First-principles data

Formula & System & Method & Remark & Result \\
\hline
formation of SiH3SiH2SiH2* and H* from Si3H8* on the Co/Si-terminated CoSi(100) slab with PF3 preadsorbed at a surface density of 4.3 nm⁻² & slab cell with a surface area of 1.17 nm² & r2SCAN+rVV10//rev-vdW-DF2 & the same calculation in rev-vdW-DF2 missed its lab check on clean surfaces' barriers; an adsorbed state may be short-lived; the slab's lower magnetic state isn't used & reverse reaction barrier with respect to separately adsorbed products 0.11 eV \\
clean Si(100)-p(2×2) (buckled dimers) + 13.5 F/nm² & one impact of a neutral 50 eV Ar atom, 30° off-normal incidence, trajectory 1.53 Å from F sitting 1.0 Å above the top and 1.74 Å from F sitting 0.9 Å above the top, 0 K substrate, depths referenced to the uppermost host atom, positive downward, negative above it & r2SCAN molecular dynamics & one trajectory, not a mean & ΔE_pot(t = 27 fs) 10.21 eV; ΔE_pot(t = 32.3 fs) 15.66 eV; ΔE_pot(t = 36.2 fs) 17.98 eV; ΔE_pot(t = 74.3 fs) 19.99 eV; ΔE_pot(t = 226.9 fs) 25.85 eV; ΔE_pot(t = 319.3 fs) 20.48 eV \\
surface-hydroxylated (0001) α-Al2O3 (areal density of bridging OH = 15.3 nm⁻²) & C atom (in a molecule with no bond to the surface; bonded to 2 O and C) of intact adsorbed EtCOOH, 0.73 nm⁻² coverage & r2SCAN ΔSCF on r2SCAN+rVV10 geometries & not checked against measurements; less sure, as electrons probably drifted into a level that the hole pulls down & C 1s core-level shift relative to C bonded to 2 O and C in gas-phase EtCOOH -1.49 eV; final-state (screening) part of the C 1s shift (relative to C bonded to 2 O and C in gaseous EtCOOH) -1.15 eV \\
short-circuited Ru(0001)/Hf0.5Zr0.5O2(111)/Ru(0001) capacitor with a polar Pca2_1 film & 6 cation planes thick, ordered alloy, hcp Ru strained to fit the film, abrupt single-domain model, polarization counted from cubic fluorite, with Sc in place of all the outermost cations and 1/2 O removed for each outermost cation at its top interface, polarized away from the top interface & LDA on r2SCAN+rVV10 geometries & the same calculation in HSE06 missed its lab check & electron Schottky barrier height with polarization pointing away from the interface 1.83 eV; n-type SBH (polarization into the interface) 1.64 eV; p-type Schottky barrier with polarisation pointing away from the interface 2.10 eV; depth of the valence-band maximum below the electrode Fermi level (P toward the interface) 2.29 eV \\